DFT results

[r2SCAN] Zr2CuGeSi3 [Cmcm]: electrons per atom (filled shells, Ge 4p) = 2.8, band centre from the Fermi level (filled shells, Ge 4p) = -3.53 eV, electrons per atom (filled shells, Si 3p) = 2.9, band centre from the Fermi level (filled shells, Si 3p) = -3.44 eV